Calculated properties

crystal & system & functional & remark & energy of the final configuration relative to an isolated uncharged passivated centre and one HF molecule in vacuum [eV] \\
\hline
dangling bond on a Ga atom back-bonded to two As and one O, near the interface between Al2O3 and GaAs(001) terminated by Ga & 0.8 Å into the GaAs from interface 1, the upper cation-terminated (001) face of GaAs against Al2O3, total charge 0, reaction: among the atoms of Ga-H + HF, a step that breaks Ga-H, Al-O, Al-O, O-Al and F-H and forms Ga-O, O-Al, O-Al, Al-F, Al-F, Al-O, Al-O and H-H & r2SCAN+rVV10 & one path at one site in one model; the products have a lower arrangement; not checked against measurements & -0.76 \\